{"compound": "tetragonal rutile VO2", "method": "TPSS", "remark": "doubtful: it includes the strain energy of another functional's geometry", "relative energy (fluorite-type polymorph taken as zero) [meV atom⁻¹]": -270.4}